Relaxed structures from a DFT study of an O vacancy near the interface of amorphous SiO2 on β-Ga2O3(-201)

They can include metastable forms and reference structures, such as a clean host or a free molecule. Learned potentials proposed many of the starting structures, and made any amorphous part.

A reaction's end (FGa60HO155Si33), relaxed in r2SCAN:
250
Lattice="10.5862 0 0 0.3246 10.5813 0 0 0 27.0751" pbc="T T T"
Ga 4.069 6.866 0.326
Ga 7.964 0.603 0.358
Ga 10.245 2.902 0.654
Ga 1.731 4.787 0.688
O 9.757 1.118 0.82
O 3.488 5.188 0.852
O 5.801 7.197 0.908
O 8.025 9.415 0.923
O 1.42 3.041 1.093
O 8.921 6.538 1.085
O 2.024 0.35 1.207
Ga 6.352 8.86 1.342
O 10.719 8.882 1.284
O 6.931 1.662 1.409
O 3.009 8.029 1.398
O 4.108 2.403 1.479
O 6.288 4.494 1.463
O 5.114 10.14 1.525
O 9.064 3.872 1.6
O 0.812 6 1.691
Ga 4.547 4.115 2.219
Ga 0.137 0.099 2.277
Ga 5.307 1.236 2.344
Ga 7.431 3.252 2.317
Ga 6.586 6.123 2.329
Ga 9.012 8.484 2.304
Ga 2.462 2.12 2.401
Ga 1.455 7.566 2.447
Ga 3.508 9.633 2.423
Ga 9.683 5.479 2.561
O 7.188 8.012 2.993
O 0.774 1.553 3.301
O 1.697 9.342 3.335
O 9.52 10.077 3.279
O 2.971 3.699 3.4
O 5.072 5.701 3.385
O 10.04 7.307 3.433
O 3.473 0.769 3.46
O 5.779 2.894 3.464
O 7.948 5.331 3.466
O 6.36 0.118 3.641
O 8.525 2.297 3.669
O 10.719 4.4 3.746
O 4.532 8.563 3.679
O 2.315 6.554 3.795
Ga 8.026 0.625 4.184
Ga 10.223 2.703 4.211
Ga 1.846 4.836 4.249
Ga 4.043 6.894 4.268
Ga 6.188 9.064 4.272
Ga 1.557 9.455 5.234
Ga 3.428 0.969 5.308
Ga 5.611 3.11 5.275
Ga 7.79 5.253 5.31
Ga 9.955 7.349 5.303
O 5.112 1.435 5.88
O 7.299 3.58 5.879
O 9.482 5.677 5.906
O 1.05 7.802 5.864
O 3.235 9.87 5.853
O 0.073 0.076 6.014
O 6.603 6.453 6.029
O 8.747 8.547 5.998
O 7.904 0.746 6.062
O 2.278 2.181 6.081
O 10.112 2.842 6.083
O 4.459 4.292 6.084
O 1.701 4.947 6.111
O 3.87 7.061 6.111
O 6.034 9.195 6.094
Ga 9.414 10.075 7.043
Ga 6.121 0.397 7.133
Ga 0.724 1.596 7.089
Ga 8.325 2.493 7.086
Ga 2.921 3.703 7.127
Ga 10.534 4.577 7.119
Ga 5.078 5.825 7.109
Ga 2.11 6.7 7.092
Ga 7.226 7.958 7.111
Ga 4.259 8.835 7.124
O 9.529 1.256 8.093
O 3.308 5.451 8.127
O 0.568 6.114 8.137
O 5.477 7.584 8.1
O 2.713 8.234 8.118
O 7.647 9.713 8.086
O 4.885 10.388 8.123
O 6.803 1.91 8.185
O 1.136 3.35 8.165
O 8.981 3.979 8.182
O 1.736 0.531 8.324
O 6.131 4.761 8.328
O 8.284 6.856 8.3
O 10.444 8.992 8.251
O 3.955 2.651 8.381
Ga 9.977 7.319 8.834
Ga 7.812 5.188 8.916
Ga 1.546 9.434 8.858
Ga 3.414 0.982 8.978
Ga 5.63 3.106 8.978
Ga 9.396 1.393 9.937
Ga 1.006 3.474 10.043
Ga 3.17 5.58 9.983
Ga 5.315 7.722 9.962
Ga 7.482 9.866 9.955
O 7.04 8.139 10.409
O 9.206 10.297 10.408
O 4.867 6.018 10.479
O 0.464 1.82 10.589
O 2.688 3.927 10.617
O 9.877 7.369 10.69
O 4.235 8.977 10.681
O 1.37 9.489 10.694
O 6.035 0.411 10.83
O 3.209 1.193 10.792
O 5.663 3.288 10.84
O 7.716 5.25 10.789
O 2.067 6.827 10.764
O 10.409 4.626 10.93
O 8.37 2.331 11.277
Ga 8.04 7.094 11.607
Ga 10.279 9.232 11.611
Ga 0.535 6.236 11.704
Ga 2.742 8.425 11.741
Ga 5.795 4.978 11.807
Ga 1.55 0.748 11.897
Ga 6.491 1.883 11.977
Ga 3.615 2.853 12.013
Ga 8.827 4.183 11.992
Ga 4.723 10.5 11.963
O 8.703 8.712 12.463
O 6.446 6.52 12.63
O 10.448 0.213 12.665
O 2.998 10.056 12.697
O 4.831 1.639 12.794
O 0.792 7.951 12.84
O 2 2.35 12.92
O 4.257 4.476 12.854
O 9.081 6.032 12.933
Ga 9.194 1.457 12.959
O 1.484 5.208 13.002
O 3.725 7.342 12.98
O 7.099 3.767 13.167
O 5.757 9.421 13.197
O 7.545 0.802 13.375
O 9.758 3.155 13.355
Ga 3.15 5.758 13.587
Ga 7.535 9.567 13.552
Ga 0.922 3.583 13.724
Ga 5.456 7.674 13.708
Si 8.539 6.661 14.416
O 7.464 7.896 14.528
Si 0.681 7.975 14.477
Si 7.131 3.971 14.82
O 1.769 6.894 15.03
O 9.88 7.352 15.039
O 0.999 9.457 15.017
O 8.002 5.314 15.168
O 0.845 4.218 15.435
O 5.649 4.213 15.429
O 4.886 7.2 15.37
O 9.426 0.625 15.589
O 7.702 2.635 15.568
O 3.208 5.193 15.754
Si 1.573 5.538 15.954
Si 0.317 0.055 16.06
O 1.35 1.317 16.174
O 3.618 2.743 16.227
Si 8.169 1.323 16.385
Si 4.357 4.17 16.371
Si 4.918 7.982 16.741
O 6.966 0.283 16.758
O 3.948 9.307 16.81
Si 2.445 2.089 17.124
O 6.451 8.432 17.086
O 0.843 6.044 17.275
O 0.574 9.927 17.49
O 8.799 1.714 17.824
O 4.693 4.562 17.916
Si 6.844 9.757 17.91
O 4.34 7.106 17.997
O 3.184 1.055 18.084
O 1.915 3.236 18.148
Si 3.893 10.099 18.234
O 7.906 4.051 18.394
O 5.459 10.096 18.747
H 10.265 3.575 18.807
Si 4.966 5.89 18.845
Si 0.286 6.37 18.76
O 9.263 6.209 18.942
Si 1.02 9.408 18.946
O 8.104 9.492 18.909
Si 8.12 2.579 18.986
O 6.558 6.191 18.985
O 0.673 7.859 19.138
O 2.632 9.539 19.123
Si 7.916 5.393 19.305
Si 0.986 3.748 19.388
O 6.716 1.981 19.537
O 1.119 5.344 19.688
O 10.552 10.174 19.938
F 9.092 2.499 20.234
O 4.299 5.815 20.319
Si 8.993 9.749 20.255
O 1.238 3.077 20.831
O 7.843 4.876 20.834
O 7.909 0.295 21.106
Si 6.707 1.356 21.059
O 9.074 8.463 21.242
O 5.309 0.608 21.331
O 3.159 10.04 21.741
O 3.312 2.114 21.906
Si 4.285 5.482 21.923
Si 3.91 0.651 22.128
O 7.075 2.553 22.084
Si 7.148 4.171 22.129
Si 2.174 3.22 22.152
O 5.6 4.601 22.228
O 2.923 4.651 22.244
O 0.761 8.577 22.594
Si 9.694 8.496 22.748
O 4.363 6.766 22.916
Si 2.022 9.58 22.857
O 1.044 0.406 23.268
O 8.07 4.672 23.354
O 1.32 2.939 23.528
O 9.153 7.155 23.484
O 9.146 9.837 23.503
O 4.232 0.522 23.709
O 2.924 9.051 24.083
Si 8.12 6.08 24.161
O 6.6 6.565 24.24
Si 0.813 1.601 24.304
Si 5.103 7.146 24.344
O 5.431 8.747 24.504
Si 4.258 9.825 24.637
O 9.82 1.5 24.661
Si 8.887 0.151 24.856
O 7.586 0.665 25.64
O 4.194 6.719 25.595
O 1.598 1.37 25.729
O 8.596 5.784 25.66
O 9.834 9.664 25.922
O 4.001 10.378 26.138
O 10.729 7.212 26.302
O 1.71 9.356 26.348
Si 2.178 0.147 26.652
O 10.658 4.636 26.714
Si 0.286 8.756 26.706
Si 9.707 6.025 26.783

A reaction's end (FGa60HO155Si33), relaxed in r2SCAN:
250
Lattice="10.5862 0 0 0.3246 10.5813 0 0 0 27.0751" pbc="T T T"
Ga 4.11 6.857 0.312
Ga 8.006 0.596 0.395
Ga 10.279 2.888 0.643
Ga 1.777 4.766 0.694
O 9.803 1.101 0.846
O 3.531 5.177 0.836
O 5.836 7.183 0.913
O 8.062 9.4 0.919
O 1.443 3.029 1.117
O 8.991 6.543 1.06
O 2.109 0.338 1.202
Ga 6.388 8.846 1.346
O 10.792 8.882 1.276
O 6.957 1.651 1.425
O 3.039 8.015 1.382
O 4.137 2.39 1.482
O 6.312 4.482 1.468
O 5.149 10.125 1.521
O 9.089 3.859 1.582
O 0.853 5.975 1.703
Ga 4.574 4.099 2.222
Ga 0.168 0.078 2.289
Ga 7.46 3.246 2.324
Ga 6.598 6.111 2.339
Ga 9.051 8.456 2.282
Ga 5.332 1.221 2.354
Ga 2.493 2.099 2.405
Ga 1.492 7.55 2.44
Ga 3.539 9.62 2.416
Ga 9.712 5.459 2.547
O 7.218 7.994 2.991
O 0.81 1.526 3.316
O 1.726 9.325 3.335
O 9.544 10.052 3.274
O 2.994 3.687 3.401
O 5.092 5.684 3.395
O 10.058 7.285 3.426
O 3.506 0.752 3.466
O 5.799 2.879 3.47
O 7.97 5.308 3.457
O 6.383 0.096 3.643
O 8.551 2.275 3.666
O 0.148 4.379 3.746
O 4.556 8.542 3.674
O 2.336 6.541 3.799
Ga 8.05 0.602 4.183
Ga 10.248 2.68 4.212
Ga 1.861 4.822 4.245
Ga 4.061 6.879 4.275
Ga 6.211 9.043 4.275
Ga 1.553 9.428 5.233
Ga 3.424 0.941 5.312
Ga 5.605 3.085 5.278
Ga 7.784 5.228 5.303
Ga 9.946 7.325 5.296
O 5.107 1.41 5.885
O 7.295 3.556 5.877
O 9.473 5.653 5.902
O 1.04 7.776 5.862
O 3.229 9.842 5.853
O 0.061 0.044 6.015
O 6.589 6.422 6.024
O 8.731 8.517 5.996
O 7.899 0.719 6.06
O 2.267 2.148 6.084
O 10.105 2.814 6.083
O 4.446 4.261 6.086
O 1.69 4.919 6.108
O 3.86 7.034 6.116
O 6.024 9.168 6.095
Ga 9.398 10.044 7.044
Ga 6.105 0.365 7.135
Ga 0.709 1.564 7.093
Ga 8.311 2.463 7.084
Ga 2.905 3.672 7.127
Ga 10.518 4.548 7.116
Ga 5.062 5.794 7.11
Ga 2.092 6.67 7.091
Ga 7.207 7.927 7.112
Ga 4.242 8.805 7.128
O 9.508 1.222 8.094
O 3.285 5.417 8.126
O 0.547 6.085 8.137
O 5.456 7.551 8.102
O 2.692 8.203 8.12
O 7.623 9.681 8.089
O 4.865 10.358 8.128
O 6.788 1.88 8.186
O 1.113 3.317 8.165
O 8.963 3.95 8.182
O 1.712 0.492 8.329
O 6.107 4.724 8.328
O 8.254 6.82 8.3
O 10.417 8.957 8.256
O 3.93 2.616 8.387
Ga 9.946 7.283 8.835
Ga 7.785 5.151 8.919
Ga 1.52 9.396 8.865
Ga 3.387 0.948 8.985
Ga 5.606 3.068 8.982
Ga 9.344 1.354 9.936
Ga 0.955 3.432 10.042
Ga 3.128 5.535 9.979
Ga 5.269 7.682 9.963
Ga 7.423 9.836 9.957
O 6.991 8.106 10.416
O 9.148 10.261 10.415
O 4.821 5.979 10.479
O 0.412 1.779 10.59
O 2.633 3.889 10.622
O 9.818 7.316 10.689
O 4.182 8.933 10.684
O 1.316 9.434 10.7
O 5.971 0.385 10.823
O 3.147 1.154 10.798
O 5.611 3.25 10.841
O 7.659 5.207 10.793
O 2.025 6.783 10.76
O 10.356 4.583 10.933
O 8.314 2.302 11.271
Ga 7.979 7.048 11.613
Ga 10.219 9.182 11.611
Ga 0.497 6.188 11.69
Ga 2.693 8.379 11.745
Ga 5.733 4.936 11.814
Ga 1.486 0.708 11.911
Ga 6.418 1.855 11.994
Ga 3.543 2.812 12.021
Ga 8.77 4.145 11.996
Ga 4.662 10.464 11.96
O 8.65 8.657 12.476
O 6.37 6.484 12.639
O 10.38 0.174 12.655
O 2.937 10.011 12.699
O 4.754 1.597 12.801
O 0.692 7.865 12.828
Ga 9.121 1.417 12.934
O 1.927 2.316 12.935
O 4.196 4.432 12.854
O 1.418 5.165 13.016
O 8.962 5.953 12.955
O 3.651 7.294 13.002
O 6.973 3.683 13.194
O 5.7 9.388 13.187
O 7.474 0.761 13.351
O 9.683 3.11 13.36
Ga 7.479 9.527 13.548
Ga 3.088 5.7 13.603
Ga 0.842 3.548 13.743
Ga 5.382 7.651 13.718
Si 8.397 6.58 14.428
Si 0.541 7.884 14.46
O 7.377 7.863 14.539
Si 6.976 3.871 14.85
O 0.831 9.382 14.949
O 1.66 6.873 15.055
O 9.768 7.218 15.052
O 7.773 5.267 15.178
O 4.823 7.256 15.402
O 5.479 3.972 15.511
O 0.724 4.205 15.454
O 9.194 0.382 15.628
O 7.66 2.58 15.577
O 3.123 5.166 15.66
Si 1.482 5.515 15.957
Si 0.434 10.448 16.086
O 1.099 1.152 16.233
O 3.201 2.775 16.385
Si 4.145 4.081 16.397
Si 8.119 1.31 16.46
Si 4.831 8.054 16.762
O 3.851 9.374 16.84
O 6.856 0.438 17.002
Si 2.051 2.021 17.244
O 6.347 8.545 17.155
O 0.899 5.986 17.365
O 0.457 9.588 17.447
O 9.035 1.73 17.725
O 4.418 4.55 17.931
O 4.243 7.14 17.982
Si 6.691 9.846 18.041
O 2.916 1.064 18.194
O 1.214 2.989 18.243
O 8.236 4.147 18.191
Si 3.733 10.128 18.282
Si 10.667 6.31 18.73
O 9.048 6.523 18.678
Si 4.827 5.885 18.794
O 6.436 6.035 18.793
O 5.282 10.174 18.83
Si 8.743 2.779 18.924
Si 0.933 9.225 18.947
Si 7.894 5.452 19.088
O 2.523 9.447 19.147
O 7.894 9.556 19.104
O 0.68 7.678 19.307
O 7.338 2.219 19.607
Si 0.407 3.424 19.614
O 0.343 5.051 19.69
O 10.481 10.118 19.854
O 4.25 5.915 20.303
Si 8.947 9.78 20.312
O 7.921 4.934 20.632
O 1.273 3.089 20.934
Si 6.932 1.583 21.045
O 8.066 0.427 21.224
O 5.465 0.921 21.191
O 9.076 8.54 21.34
O 3.302 10.24 21.678
Si 4.336 5.581 21.905
H 9.263 1.319 22.012
O 3.437 2.269 21.998
Si 7.269 4.361 22.014
Si 4.096 0.819 22.076
F 9.839 2.054 22.128
O 7.221 2.741 22.122
O 5.708 4.752 22.108
Si 2.239 3.318 22.212
O 2.976 4.763 22.261
O 0.886 8.756 22.522
Si 9.831 8.641 22.784
Si 2.173 9.74 22.8
O 4.465 6.847 22.915
O 8.237 4.925 23.167
O 1.212 0.533 23.32
O 9.332 10.019 23.508
O 4.506 0.548 23.621
O 1.449 3.067 23.633
O 9.304 7.346 23.598
O 3.087 9.152 23.989
Si 8.247 6.216 24.142
O 6.705 6.621 24.258
Si 0.949 1.708 24.372
Si 5.202 7.197 24.353
O 5.557 8.786 24.537
Si 4.416 9.902 24.584
O 9.986 1.557 24.839
Si 9.027 0.221 24.932
O 8.718 5.802 25.615
O 4.273 6.749 25.581
O 7.696 0.715 25.671
O 1.761 1.458 25.776
O 9.892 9.631 25.929
O 4.111 10.44 26.083
O 0.273 7.211 26.318
O 1.794 9.412 26.3
Si 2.296 0.182 26.642
O 10.721 4.628 26.711
Si 0.393 8.766 26.7
Si 9.802 6.036 26.768

A reaction's end (FGa60HO155Si33), relaxed in r2SCAN:
250
Lattice="10.5862 0 0 0.3246 10.5813 0 0 0 27.0751" pbc="T T T"
Ga 4.135 6.883 0.293
Ga 8.028 0.604 0.397
Ga 10.296 2.901 0.658
Ga 1.791 4.783 0.685
O 3.549 5.194 0.795
O 9.816 1.117 0.854
O 5.859 7.191 0.911
O 8.085 9.402 0.906
O 1.468 3.038 1.099
O 8.991 6.546 1.075
O 2.12 0.332 1.21
Ga 6.409 8.855 1.347
O 10.798 8.89 1.277
O 6.973 1.653 1.428
O 3.071 8.011 1.406
O 4.152 2.396 1.478
O 6.327 4.486 1.465
O 5.165 10.129 1.525
O 9.101 3.868 1.593
O 0.867 5.984 1.703
Ga 4.586 4.109 2.209
Ga 0.183 0.082 2.291
Ga 7.471 3.25 2.328
Ga 6.616 6.116 2.334
Ga 9.067 8.46 2.283
Ga 5.346 1.227 2.354
Ga 2.508 2.106 2.398
Ga 1.513 7.554 2.444
Ga 3.558 9.622 2.429
Ga 9.724 5.467 2.557
O 7.234 8.005 2.992
O 0.823 1.536 3.309
O 1.736 9.326 3.341
O 9.556 10.057 3.274
O 3.005 3.7 3.384
O 5.102 5.691 3.383
O 10.069 7.287 3.432
O 3.518 0.759 3.466
O 5.81 2.882 3.469
O 7.977 5.311 3.463
O 6.396 0.101 3.646
O 8.563 2.279 3.671
O 0.162 4.382 3.748
O 4.572 8.549 3.687
O 2.348 6.545 3.807
Ga 8.063 0.605 4.186
Ga 10.26 2.683 4.214
Ga 1.875 4.825 4.247
Ga 4.076 6.881 4.275
Ga 6.23 9.047 4.279
Ga 1.56 9.423 5.238
Ga 3.432 0.937 5.314
Ga 5.613 3.079 5.278
Ga 7.79 5.224 5.307
Ga 9.952 7.321 5.301
O 5.115 1.405 5.887
O 7.301 3.551 5.88
O 9.48 5.648 5.904
O 1.045 7.772 5.868
O 3.236 9.839 5.855
O 0.066 0.039 6.017
O 6.594 6.417 6.027
O 8.736 8.511 5.999
O 7.906 0.714 6.063
O 2.273 2.143 6.083
O 10.112 2.809 6.085
O 4.452 4.255 6.084
O 1.698 4.913 6.109
O 3.868 7.029 6.117
O 6.033 9.165 6.099
Ga 9.403 10.038 7.048
Ga 6.111 0.359 7.139
Ga 0.715 1.558 7.094
Ga 8.317 2.456 7.087
Ga 2.912 3.665 7.128
Ga 10.524 4.541 7.117
Ga 5.068 5.787 7.112
Ga 2.099 6.664 7.093
Ga 7.213 7.921 7.117
Ga 4.248 8.799 7.13
O 9.512 1.213 8.096
O 3.29 5.408 8.126
O 0.552 6.077 8.138
O 5.461 7.544 8.105
O 2.698 8.197 8.12
O 7.628 9.674 8.096
O 4.871 10.351 8.13
O 6.794 1.873 8.19
O 1.118 3.308 8.165
O 8.968 3.943 8.183
O 1.717 0.483 8.329
O 6.111 4.714 8.33
O 8.258 6.81 8.303
O 10.421 8.948 8.258
O 3.935 2.607 8.387
Ga 9.95 7.273 8.838
Ga 7.789 5.141 8.922
Ga 1.524 9.388 8.867
Ga 3.392 0.939 8.987
Ga 5.61 3.059 8.986
Ga 9.343 1.337 9.938
Ga 0.954 3.416 10.042
Ga 3.127 5.52 9.98
Ga 5.27 7.668 9.966
Ga 7.422 9.821 9.965
O 6.992 8.09 10.422
O 9.148 10.244 10.421
O 4.821 5.964 10.477
O 0.411 1.763 10.59
O 2.633 3.873 10.62
O 9.816 7.3 10.692
O 4.184 8.92 10.683
O 1.316 9.422 10.701
O 5.972 0.37 10.834
O 3.148 1.14 10.799
O 5.609 3.235 10.845
O 7.657 5.189 10.796
O 2.023 6.77 10.753
O 10.353 4.567 10.931
O 8.31 2.284 11.272
Ga 7.976 7.029 11.621
Ga 10.218 9.164 11.615
Ga 0.498 6.171 11.685
Ga 2.694 8.364 11.742
Ga 5.726 4.919 11.816
Ga 1.486 0.688 11.909
Ga 6.415 1.843 12.01
Ga 3.542 2.794 12.022
Ga 8.769 4.127 11.996
Ga 4.664 10.447 11.965
O 8.649 8.636 12.484
O 6.366 6.463 12.642
O 10.379 0.157 12.657
O 2.937 9.992 12.699
O 4.749 1.579 12.807
O 0.688 7.849 12.825
Ga 9.116 1.397 12.929
O 1.925 2.294 12.934
O 4.192 4.414 12.855
O 1.419 5.144 13.005
O 8.954 5.927 12.961
O 3.653 7.273 12.989
O 6.964 3.643 13.209
O 5.698 9.367 13.194
O 7.474 0.738 13.359
O 9.678 3.089 13.356
Ga 3.085 5.685 13.604
Ga 7.477 9.503 13.558
Ga 0.837 3.527 13.731
Ga 5.378 7.629 13.724
Si 8.389 6.548 14.437
O 7.367 7.832 14.546
Si 0.537 7.865 14.457
Si 6.963 3.831 14.867
O 0.825 9.368 14.946
O 1.662 6.845 15.033
O 9.764 7.194 15.048
O 7.759 5.233 15.183
O 0.705 4.178 15.439
O 4.78 7.231 15.397
O 5.462 3.924 15.525
O 7.647 2.541 15.603
O 3.11 5.122 15.65
O 9.175 0.339 15.673
Si 1.473 5.484 15.934
Si 0.417 10.402 16.111
O 1.065 1.104 16.346
O 3.164 2.739 16.417
Si 4.122 4.035 16.406
Si 8.099 1.274 16.499
Si 4.782 8.017 16.764
O 3.807 9.341 16.861
O 6.834 0.4 17.042
O 6.298 8.515 17.135
Si 2.038 1.998 17.327
O 0.885 5.98 17.326
O 0.425 9.463 17.427
O 9.006 1.695 17.77
O 4.393 4.515 17.936
O 4.201 7.101 17.989
Si 6.648 9.791 18.05
O 2.936 1.031 18.239
O 8.227 4.138 18.183
O 1.256 3.001 18.333
Si 3.707 10.086 18.31
O 9.004 6.542 18.592
Si 10.61 6.242 18.672
Si 4.809 5.848 18.795
O 6.412 6.019 18.75
Si 8.712 2.778 18.946
Si 0.918 9.078 18.907
O 5.253 10.103 18.869
Si 7.878 5.459 19.051
O 7.837 9.439 19.107
O 2.478 9.393 19.151
O 0.673 7.562 19.323
O 7.288 2.255 19.617
O 0.193 4.976 19.6
Si 0.372 3.347 19.705
O 10.409 9.962 19.811
H 0.127 0.554 20.076
F 0.788 1.29 20.189
O 4.275 5.861 20.322
Si 8.849 9.699 20.328
O 7.909 4.995 20.614
Si 6.986 1.609 21.075
O 8.064 0.407 21.162
O 1.07 3.422 21.181
O 5.481 1.03 21.262
O 9.027 8.493 21.38
O 3.322 10.288 21.656
O 3.326 2.329 21.876
Si 4.394 5.586 21.934
Si 7.321 4.39 22.008
Si 4.061 0.922 22.057
O 7.404 2.768 22.121
O 5.745 4.716 22.147
Si 2.216 3.425 22.297
O 3.042 4.817 22.39
O 0.88 8.826 22.469
Si 9.839 8.659 22.792
Si 2.16 9.822 22.755
O 4.552 6.896 22.88
O 1.168 0.628 23.222
O 8.269 4.992 23.158
O 9.305 10.018 23.51
O 4.394 0.704 23.634
O 9.396 7.36 23.645
O 1.516 3.107 23.754
O 3.04 9.257 23.981
Si 8.289 6.264 24.152
O 6.772 6.754 24.254
Si 5.256 7.299 24.317
Si 0.951 1.722 24.377
O 5.55 8.907 24.414
Si 4.389 9.995 24.551
O 9.958 1.617 24.745
Si 9.036 0.257 24.905
O 8.706 5.8 25.627
O 4.338 6.868 25.561
O 7.714 0.724 25.675
O 1.701 1.37 25.783
O 9.992 9.718 25.913
O 4.128 10.46 26.084
O 0.239 7.226 26.316
O 1.864 9.326 26.349
Si 2.307 0.136 26.656
O 10.723 4.64 26.719
Si 0.412 8.773 26.702
Si 9.792 6.04 26.778
